DFT results

Task: estimate the r2SCAN result for GaPd₂Mg₃ in Fd3̄m.
Answer: unscreened plasma frequency 4.73 eV, root-mean-square Fermi velocity 6.95 ×10⁵ m/s and ρλ 16.4 ×10⁻¹⁶ Ω m²

Task: estimate the r2SCAN result for PtPdNi₂Ge₂ in P4mm.
Answer: nickel 3d occupation number per atom 8.9, EF-referenced center of mass of the occupied Ni 3d partial DOS -2.35 eV, palladium 4d occupation number per atom 9.3, EF-referenced center of mass of the occupied Pd 4d partial DOS -3.79 eV, platinum 5d occupation number per atom 9.0 and EF-referenced center of mass of the occupied Pt 5d partial DOS -3.97 eV

Q: What does r²SCAN+rVV10 give for PdSiTe4 in Cmc21?
A: The volume-normalised absorption cross-section of a small spherical particle in water over 400–700 nm is 16 μm²/μm³ and the volume-normalised absorption cross-section of a small spherical particle in water over 700–1350 nm is 3.9 μm²/μm³.

Q: What does r2SCAN give for Zn₂CoLa₆ in P6̄2m?
A: The interband ε2 at 0.5 eV is 91, the interband ε2 at 0.75 eV is 82, the interband ε2 at 1 eV is 67, the interband ε2 at 1.25 eV is 45, the interband ε2 at 1.5 eV is 35 and the interband ε2 at 2 eV is 23.

Task: estimate the r2SCAN result for Al₇Cu₄Y₃ in C2/m.
Answer: mean Y Bader volume 15.7 Å3, mean Cu Bader volume 20.6 Å3 and mean Al Bader volume 16.6 Å3

Q: What does r²SCAN shifted to the HSE06 gap give for BaMnPoO6 in P312?
A: The n(E ⊥ c) at 589 nm is 2.27 and the n (E ∥ c, λ = 589 nm) is 2.06.

Q: What does r2SCAN give for Na2PbZnF8 in Cmmm?
A: The nearest-neighbour bond length d(Zn–F) is 1.85 Å, the nearest-neighbour bond length d(Pb–F) is 2.05 Å and the nearest-neighbour bond length d(Na–F) is 2.23 Å.

Task: estimate the r²SCAN+rVV10 result for C₇H₁₂CuN₅S₃ in P2₁/m.
Answer: conduction-band effective mass 3.40 m₀

Task: estimate the r2SCAN result for AgAsF₇ in Imma.
Answer: electron mass parallel to the a-axis 0.76 m₀ and electron effective mass along b 36 m₀

Task: estimate the r2SCAN result for Zn₅AuPd₆ in Immm.
Answer: nearest-neighbour bond length d(Pd–Zn) 2.57 Å and nearest-neighbour bond length d(Pd–Au) 2.77 Å

Q: What does r2SCAN give for Ti4Fe3Ru in P4/mmm?
A: The volume per atom is 13.2 Å³/atom.

Task: estimate the r2SCAN result for ψ-In₂Au₃.
Answer: unscreened plasma frequency 6.92 eV, root-mean-square Fermi velocity 12.1 ×10⁵ m/s, ρλ 12.7 ×10⁻¹⁶ Ω m², lowest plasma frequency ωp 6.31 eV, highest plasma frequency ωp in any direction 7.20 eV and resistivity × MFP along the best axis 11.8 ×10⁻¹⁶ Ω m²